DFT-r2SCAN gives Fr₂KZrOF₅ (I4mm) an energy of formation of -3.35 eV per atom.
DFT-r2SCAN gives Mg₃Al₈ (C2/m) an energy of formation of 0.03 eV per atom.
DFT-r2SCAN predicts that Sr₂Sb₂O₂Se₃ (C2/m) has an energy of formation of -1.68 eV per atom.
DFT-r2SCAN predicts that NdMoReO₈ (P2₁/c) has an energy of formation of -2.44 eV per atom.
DFT-r2SCAN predicts that Eu₂(AsO₄)(CO₃) (P1̄) has an energy of formation of -2.41 eV per atom.
DFT-r2SCAN predicts that SrScGa (P4/nmm) has an energy of formation of -0.46 eV per atom.
DFT-r2SCAN predicts that Mg2Pt2Ga (C2/c) has an energy of formation of -0.81 eV per atom.
DFT-r2SCAN gives Ga₃Ge (P6₃/mmc) an energy of formation of 0.26 eV per atom.
DFT-r2SCAN gives Cu₆In (R3̄) an energy of formation of 0.09 eV per atom.
DFT-r2SCAN gives TlCuPaS4 (P21/m) an energy of formation of -1.09 eV per atom.
DFT-r2SCAN gives Sc₂AgAu₄Al (R3̄m) an energy of formation of -0.66 eV per atom.
r2SCAN+rVV10 predicts that Tl3Ce2MnS6 (C2/m) has an energy of formation of -1.35 eV per atom.
r2SCAN+U gives Mg₃Mn₄O₇ (Immm) an energy of formation of -2.40 eV per atom.
DFT-r2SCAN predicts that Sr2MgSn6 (P-3m1) has an energy of formation of -0.39 eV per atom.
r2SCAN+U gives CuFeF6 (Fm-3m) an energy of formation of -2.14 eV per atom.
r2SCAN+rVV10 predicts that K₃TbBi₂Te₆ (C2/m) has an energy of formation of -1.04 eV per atom.
r2SCAN+U gives SrCoAsO₆ (P312) an energy of formation of -1.65 eV per atom.
DFT-r2SCAN gives YZr₃C₂S₂ (P3m1) an energy of formation of -1.51 eV per atom.
r2SCAN+rVV10 predicts that Fr₂LiPuBr₆ (Fm3̄m) has an energy of formation of -1.98 eV per atom.
r2SCAN+rVV10 gives C₁₂H₁₁N₃O₃ (P1̄) an energy of formation of -0.15 eV per atom.
DFT-r2SCAN predicts that Hf₃NiAl₂N (Fd3̄m) has an energy of formation of -1.03 eV per atom.
DFT-r2SCAN gives MgCu₃Zn₂ (P6₃/mmc) an energy of formation of -0.10 eV per atom.
r2SCAN+rVV10 predicts that NdDy₂In₃Se₆ (C2/m) has an energy of formation of -1.49 eV per atom.
DFT-r2SCAN predicts that Ba₂PoO₄ (I4/mmm) has an energy of formation of -2.19 eV per atom.
DFT-r2SCAN predicts that PdPt₉Sb₂ (P4/mmm) has an energy of formation of -0.14 eV per atom.
r2SCAN+rVV10 predicts that Rb₃InSb₂ (Ibam) has an energy of formation of -0.56 eV per atom.
r2SCAN+rVV10 predicts that Ba₃As₄O (P2₁/c) has an energy of formation of -1.46 eV per atom.
DFT-r2SCAN predicts that La₂Mg₂Zn₁₅ (R3̄m) has an energy of formation of -0.29 eV per atom.
DFT-r2SCAN predicts that CoSi4 (P3121) has an energy of formation of -0.07 eV per atom.
DFT-r2SCAN gives La2YIn (P4/mmm) an energy of formation of -0.36 eV per atom.
r2SCAN+rVV10 predicts that Gd₂BiI₂ (P3̄m1) has an energy of formation of -1.34 eV per atom.
DFT-r2SCAN predicts that LaPd₂P (Cmcm) has an energy of formation of -1.03 eV per atom.